Within DFT (r2SCAN), an Si2=N• dangling bond near the Si<sub>3</sub>N<sub>4</sub>/polar GaN interfaces (2.7 Å into the amorphous Si3N4 from interface 1, the Ga face, (0001), of GaN against Si3N4, total charge +1, reaction: N-H + H on an anion → bare N + H2) (remark: one path at one site in one model; the H2 is bound to the site; the path dips below its start; not checked against measurements) is found to have an energy of the initial state relative to the neutral dangling bond alone, H2 in the gas and a hole at the valence edge of GaN of -2.24 eV.